DFT results

Crystal; Space group; System; Theory; Result
Ti3Sn; Pm-3m; -0.8% biaxial strain in the (001) plane; BEEF-vdW; "density of states within about 0.2 eV of the Fermi level 1.529 states/eV per atom; mean Fermi velocity 1.910 10⁵ m/s; energy relative to the unstrained cell 0.433 meV/atom; mean in-plane stress, positive in tension -0.356 GPa"
Zn₂C; P6₃/mmc; same cell size and shape as Al₂C; WC; density of states within about 0.2 eV of the Fermi level 0.449 states/eV per atom
MgRh₅; R32; -; WC; density of states within about 0.2 eV of the Fermi level 1.445 states/eV per atom
CsCl-type PdIn; -; uniaxial strain ∥ [111]: +1.5%; HSE; "density of states within about 0.2 eV of the Fermi level 0.266 states/eV per atom; mean Fermi velocity 12.95 10⁵ m/s; energy relative to the unstrained cell 2.229 meV/atom; uniaxial stress, positive in tension 2.352 GPa"
Ba2Au3Ga; Pmm2; -; MS0; density of states within about 0.2 eV of the Fermi level 0.541 states/eV per atom
LiAlGe; F-43m; -; DFT-LDA; "density of states within about 0.2 eV of the Fermi level 0.031 states/eV per atom; shear modulus (Hill average) 54.32 GPa; Young's modulus (Hill average) 127.0 GPa; elastic constant C11 126.8 GPa; elastic constant C12 32.57 GPa; elastic constant C44 59.72 GPa"
TiAu₃; P4/mmm; -; GGA-PBEsol; "density of states within about 0.2 eV of the Fermi level 0.700 states/eV per atom; mean Fermi velocity 5.046 10⁵ m/s"
RuPdNi2Si2; P4mm; -; HSE; "density of states within about 0.2 eV of the Fermi level 0.205 states/eV per atom; shear modulus (Hill average) 71.38 GPa; Young's modulus (Hill average) 194.3 GPa; elastic constant C11 264.6 GPa; elastic constant C12 228.8 GPa; elastic constant C13 187.1 GPa"
Ca₂AuZn₂; Immm; -; GGA-PBEsol; "density of states within about 0.2 eV of the Fermi level 0.599 states/eV per atom; shear modulus (Hill average) 24.23 GPa; Young's modulus (Hill average) 63.22 GPa; Drude plasma energy (mean over directions) 4.973 eV; resistivity times mean free path, ρλ (mean over directions) 12.74 10⁻¹⁶ Ω m²; Poisson's ratio (Hill average) 0.305"
Ti₄CdC₂P; P-6m2; same cell size and shape as Ti₄InC₂P; r²SCAN+SOC; density of states within about 0.2 eV of the Fermi level 0.560 states/eV per atom
HfTiNbC₃; I4mm; -; DFT-LDA; density of states within about 0.2 eV of the Fermi level 0.269 states/eV per atom
WC-type HfS; P-6m2; -; DFT-LDA; density of states within about 0.2 eV of the Fermi level 0.071 states/eV per atom
ScTa₃Ag₄; I4mm; -; GGA-PBEsol; density of states within about 0.2 eV of the Fermi level 0.601 states/eV per atom
Ag₂ZnAsS₄; I-42m; same cell size and shape as Cu₂ZnAsS₄; WC; density of states within about 0.2 eV of the Fermi level 0.270 states/eV per atom
CaAuCuGe₂; I-4m2; -; HISS+SOC; density of states within about 0.2 eV of the Fermi level 0.260 states/eV per atom
YPt2In; Fm-3m; on the lattice of ScPt2In; GGA-PBEsol; "density of states within about 0.2 eV of the Fermi level 0.414 states/eV per atom; mean Fermi velocity 8.269 10⁵ m/s"